Calculated properties

Calculations on trigonal Co₉MoTa₂ in P3̄m1 with MACE-MPA-0 (machine-learned potential) yield a formation energy per atom of -0.2 eV atom⁻¹.
Calculations on monoclinic Zn₆CuRuCa₂ in C2/m with PET-OMat-S (machine-learned potential) yield a K0 of 56 GPa.
With HSE06, we obtain for hexagonal Sn₃Rh₆SrAs in P6̄m2 a D(E) averaged from about 0.4 eV below to about 0.4 eV above EF of 0.332 states/eV per atom.
Calculations on a neutral Hg-on-Se antisite (next to 4 Hg) in CdHg5Se2Te4 in Cm (36-atom cell, from the pure elements) with LDA (remark: doubtful: it includes the strain energy of another functional's geometry) yield a formation energy of 1.7 eV.
Calculations on monoclinic AlGe₂₇C₄ in Cm with GFN1-xTB (tight binding) yield a D(E) averaged from about 0.4 eV below to about 0.4 eV above EF of 0.134 states/eV per atom.
With MS1, we obtain for trigonal In₆N₄PAs in P3m1 a theoretical HOMO-LUMO energy gap ΔEHL of 0.000 eV.
Calculations on gold replacing indium (site 2 of 2) in 3R-indium monoselenide (1 of 14 replaced) with r²SCAN+rVV10 yield a unit cell dimension a of 4.051 angstrom, a c lattice constant of 24.77 angstrom, a ⟨dNN⟩ (dopant site, 4-fold coordination) of 2.576 angstrom and a relative change in volume per atom of -0.673 %.
With r2SCAN, we obtain for FeMnCo2Ni8 in P-31m a K0 of 201 GPa.
Calculations on the (101) surface of Pt3Ga in I4/mcm (9.0 Å film) with PBEsol yield an electron work function of 5.2 eV.
Calculations on strontium replacing calcium in double perovskite CoCa₂TeO₆ (1 of 8 replaced) with optPBE-vdW yield a theoretical widest band gap in the vicinity of the Fermi level of 0.460 eV and a theoretical HOMO-LUMO energy gap ΔEHL of 0.460 eV.
With r²SCAN+D3(BJ), we obtain for a neutral Ru vacancy (11-fold site) in ZrRu6P4 in P-6m2 (33-atom cell, from the pure elements) a formation energy of 1.7 eV.
With HSE06, we obtain for tetragonal MgCaSi₂P₄ in I4̄ (remark: doubtful) a me* of 0.29 mₑ.
With MACE-MPA-0 (machine-learned potential), we obtain for a neutral zinc antisite on the silver site (14-fold site) in tetragonal Zn₄Ag₃Rh in P4/mmm (relative to the pure elements, supercell of 32 atoms) a formation energy of 0.1 eV.
With r2SCAN, we obtain for the (110) facet of full-Heusler SnPd₂Ti (4.5 Å slab) an electron work function of 4.2 eV.
With LDA, we obtain for a neutral missing arsenic atom (site 1 of 5) in triclinic Ga₂In₄As₅Sb in P1 (relative to the pure elements, supercell of 24 atoms) a formation energy of 2.4 eV.
Calculations on tetragonal Zr₄Mg₅ in I4/mmm with PBEsol yield a softest optical mode frequency at q = 0 (negative if unstable) of 109.5 cm⁻¹.
With vdW-DF3-opt1, we obtain for the (001) facet of tetragonal Ni₄HfP₂ in P4₂/mnm (8.8 Å slab) a D(E) averaged from about 0.2 eV below to about 0.2 eV above EF of 0.734 states/eV per atom.
With HISS, we obtain for the (001) facet of monoclinic Sc₂NO in C2/c (11.1 Å slab) a D(E) averaged from about 0.2 eV below to about 0.2 eV above EF of 0.281 states/eV per atom.
Calculations on zinc replacing chromium in tetragonal Cr₂MgTe₄ in I4₁/amd (1 of 8 replaced) with r2SCAN (remark: doubtful: it includes the strain energy of another functional's geometry) yield a substitutional energy of 1.1 eV.
With HSE06, we obtain for the (010) facet of orthorhombic GaCrAg₂F₈ in Cmmm (7.6 Å slab) an ionisation energy of 8.3 eV.
With vdW-DF-C09, we obtain for antimony replacing tantalum in cubic Ta₄LaO₁₂ in Im3̄m (1 of 8 replaced) (remark: doubtful: it includes the strain energy of another functional's geometry) a substitutional energy of 6.8 eV.
Calculations on orthorhombic Ni₂Pt₃Co in Cmmm with PBEsol yield a formation energy per atom of -0.1 eV atom⁻¹.
Calculations on the (010) facet of monoclinic AlWO₄ in P2₁/c (9.0 Å slab) with HISS (remark: doubtful) yield a CBM depth below vacuum of 5.0 eV.
Calculations on orthorhombic SnNb in Cmcm with r2SCAN yield a formation energy per atom of -0.1 eV atom⁻¹.
With PBEsol, we obtain for Hf substituting for Ti in Ti2TaSn in P42/mmc (1 in 16) a substitutional energy of 0.2 eV.
Calculations on orthorhombic Mo₂NiCrB₂ in Pnc2 with r2SCAN yield a formation energy per atom of -0.2 eV atom⁻¹.
Calculations on tin replacing indium in cubic In₂Sr₆NF in Fm3̄m (1 of 8 replaced) with r2SCAN yield a unit cell dimension a of 10.56 angstrom, a ⟨dNN⟩ (dopant site, 12-fold coordination) of 3.692 angstrom and a relative change in volume per atom of -0.564 %.
With HSE06, we obtain for the (101̄0) facet of trigonal KBiS₂ (potassium bismuth sulfide) in P3̄m1 (3.5 Å slab) (remark: doubtful: it includes the strain energy of another functional's geometry) a surface energy per unit area of 0.5 J m⁻².
Calculations on tetragonal Y₂CaO₂ in I4/mmm with BEEF-vdW yield a D(E) averaged from about 0.2 eV below to about 0.2 eV above EF of 0.612 states/eV per atom.
Calculations on a neutral Y vacancy in YRuIrSi2 in I-4m2 (25-atom cell) with HSE06 yield a D(E) averaged from about 0.4 eV below to about 0.4 eV above EF of 0.307 states/eV per atom.
Calculations on tetragonal Au₂Ti in I4/mmm with WC yield a net magnetic moment μ of 0.1 μB/atom.
With HISS, we obtain for Y8SnSb3Te4 in R-3m a D(E) averaged from about 0.4 eV below to about 0.4 eV above EF of 0.279 states/eV per atom.